First-principles data

compound	case	functional	remark	length of the shortest of 5 scissile Mg–C bonds in the TS geometry [Å]	TS bond length r(Mg–C), longest of 5 bonds broken in the reaction [Å]	lower bound on the TS imaginary frequency [cm-1]
bare TiN(100) facet	reaction MgCp2 → Mg(C5H5)* + C5H5* (dissociative adsorption), 1.16 nm² cell	r2SCAN+rVV10	a structure isn't fully relaxed; the saddle covers only a later part of the step; the saddle may be that of another motion	3.50	5.72	63